SrTaNO2 in Pmc2_1, orthorhombic, (010) facet, 5.7-Å-thick slab | DFT-PBEsol | electron affinity 1.0 eV
W2MoS3Se3 in Cm, monoclinic, nanosheet, number of layers: 1 | optB86b-vdW (remark: doubtful) | electron affinity 4.0 eV
BN (boron nitride) in P-6m2, hexagonal, nanosheet, 3-layer-thick film | r2SCAN+rVV10 | electron affinity 1.0 eV; vs experiment: BN (cubic, F-43m): electron affinity -0.3 eV
LuInAsCl, nanosheet | DFT-PBE (remark: doubtful) | electron affinity 3.2 eV